Calculated properties

* triclinic Ca2La3NpN6 (P-1): hybrid DFT (HSE06) calculated Eg (direct) 1.07 eV
* monoclinic KNaVSe3 (C2/c): hybrid DFT (HSE06) calculated Eg (direct) 1.43 eV
* monoclinic CaLaMgTaO6 (Pc): hybrid DFT (HSE06) calculated Eg (direct) 5.91 eV, calculated band gap in the presence of spin-orbit coupling 5.84 eV, calculated Eg^dir (with SOC) 5.84 eV
* BaFe2F7 (P-1): hybrid DFT (HSE06) calculated Eg (direct) 3.33 eV